Calculated properties

| formula | symmetry | case | functional | remark | result | experiment |
|---|---|---|---|---|---|---|
| hexagonal Ir-Cu-Al compound IrCuAl₂ | No. 186 | -2.4% uniaxial strain along [1-100] | GGA-PBEsol | - | volume 14 Å³ per atom | - |
| In3AlO6 | R3 | - | GGA-PBEsol | doubtful: it includes the strain energy of another functional's geometry | energy of formation -2.0 eV per atom | - |
| Li3NbO4 | Pnma | - | r²SCAN | - | energy of formation -2.7 eV per atom | - |
| cubic O₃Y₂ | No. 206 | - | GGA-PBE | - | bulk modulus 138 GPa | bulk modulus = 145 GPa |